Calculated properties

Q: What does r²SCAN+rVV10 give for the O adatom on freestanding monolayer 2H-MoS2 under 4% biaxial tensile strain (remark: not checked against measurements)?
A: The binding energy of the free neutral atom to the sheet (positive if bound) is 3.49 eV.

Task: estimate the HSE06 result for Ru adatom on free-standing monolayer h-BN (remark: not checked against measurements).
Answer: binding energy of the free neutral atom to the sheet (positive if bound) 0.38 eV